Simulation summary

Task: estimate the r2SCAN+rVV10 result for hexagonal Ba2Sr3Bi3 (P63/mcm).
Answer: local magnetic moment on Sr 0.05 μB

Q: What does DFT (r2SCAN) give for orthorhombic Mn4As3P (Pmm2)?
A: The local magnetic moment on P is -0.16 μB.

Q: What does DFT (r2SCAN) give for trigonal Cu3AmS3 (P-31m)?
A: The local magnetic moment on Cu is -0.08 μB, the local magnetic moment on Am is 6.06 μB and the local magnetic moment on S is -0.08 μB.

Q: What does DFT (r2SCAN) give for hexagonal CeMgAg (P-62m)?
A: The local magnetic moment on Ce is 1.13 μB.

Task: estimate the DFT (r2SCAN) result for orthorhombic Cu3OsCl8 (C222).
Answer: local magnetic moment on Os 0.86 μB

Q: What does r2SCAN+U give for monoclinic Na4ZnMnO6 (C2)?
A: The local magnetic moment on Zn is 0.20 μB and the local magnetic moment on Mn is 2.56 μB.

Q: What does r2SCAN+U give for triclinic Yb2CoRuO6 (P-1)?
A: The local magnetic moment on Yb is 0.68 μB, the local magnetic moment on Co is -2.51 μB and the local magnetic moment on Ru is 1.36 μB.

Task: estimate the r2SCAN+U+rVV10 result for monoclinic CsLiMoBr6 (C2).
Answer: local magnetic moment on Mo 1.62 μB

Task: estimate the r2SCAN+U result for Tl2NiCo3F12 (C2/m).
Answer: local magnetic moment on Ni -1.72 μB

Q: What does r2SCAN+U give for orthorhombic LiCuPtO4 (Imma)?
A: The local magnetic moment on Cu is 0.46 μB and the local magnetic moment on Pt is -0.19 μB.

Task: estimate the r2SCAN+U result for Ca2MnIrO6 (C2/m).
Answer: local magnetic moment on Mn 3.03 μB and local magnetic moment on Ir -0.59 μB

Q: What does r2SCAN+rVV10 give for monoclinic K2Sc2PuS6 (C2/m)?
A: The local magnetic moment on Pu is 3.96 μB.

Q: What does r2SCAN+rVV10 give for monoclinic CsRb2NpCl8 (P2/m)?
A: The local magnetic moment on Np is 2.65 μB.

Task: estimate the DFT (r2SCAN) result for Rh12ZnB6 (Im-3).
Answer: local magnetic moment on Rh 0.14 μB

Task: estimate the DFT (r2SCAN) result for orthorhombic Ni5Ru (Pmmn).
Answer: local magnetic moment on Ru 1.55 μB

Task: estimate the r2SCAN+rVV10 result for triclinic C16H24CoN6O12 (P-1).
Answer: local magnetic moment on Co 2.59 μB

Q: What does r2SCAN+U give for trigonal CsRbNpF6 (P-31c)?
A: The local magnetic moment on Np is 2.58 μB.

Q: What does DFT (r2SCAN) give for cubic VMnFe2 (F-43m)?
A: The local magnetic moment on V is -1.83 μB and the local magnetic moment on Mn is 2.79 μB.

Task: estimate the r2SCAN+rVV10 result for triclinic C24H22CuN4O10S2 (P-1).
Answer: local magnetic moment on Cu 0.69 μB

Q: What does DFT (r2SCAN) give for Ba5Os3O15Cl (P63cm)?
A: The local magnetic moment on Os is 0.34 μB.

Q: What does DFT (r2SCAN) give for tetragonal FePd7 (I4/mmm)?
A: The local magnetic moment on Fe is 3.58 μB.

Task: estimate the DFT (r2SCAN) result for Sr2Gd2Ge2O (I4/mmm).
Answer: local magnetic moment on Gd 6.92 μB, local magnetic moment on Ge -0.11 μB and local magnetic moment on O -0.04 μB

Task: estimate the DFT (r2SCAN) result for monoclinic Y2Sc3Rh2 (C2/m).
Answer: local magnetic moment on Y 0.09 μB

Q: What does DFT (r2SCAN) give for La2CoIr4P3 (P-4m2)?
A: The local magnetic moment on Co is 2.06 μB.

Q: What does DFT (r2SCAN) give for hexagonal Ti9Cr4Fe (P63/mmc)?
A: The local magnetic moment on Fe is 0.98 μB.

Task: estimate the DFT (r2SCAN) result for orthorhombic BaCoPuS3 (Cmcm).
Answer: local magnetic moment on Co -1.87 μB and local magnetic moment on Pu 4.71 μB

Task: estimate the DFT (r2SCAN) result for monoclinic Li5RuO6 (C2/m).
Answer: local magnetic moment on Ru 0.58 μB

Task: estimate the r2SCAN+rVV10 result for rhombohedral K4Ce3TiS8 (R-3m).
Answer: local magnetic moment on Ce 0.98 μB and local magnetic moment on Ti 0.86 μB

Q: What does r2SCAN+U give for Ba2NiIr3O12 (C2/m)?
A: The local magnetic moment on Ni is -0.24 μB.

Task: estimate the DFT (r2SCAN) result for tetragonal Fe4NiRh5 (P4/mmm).
Answer: local magnetic moment on Ni 1.08 μB

Task: estimate the DFT (r2SCAN) result for orthorhombic BaCu(CO3)F2 (Pbcm).
Answer: local magnetic moment on Cu 0.72 μB and local magnetic moment on F 0.07 μB

Task: estimate the r2SCAN+rVV10 result for monoclinic KVBrCl6 (C2).
Answer: local magnetic moment on V 0.93 μB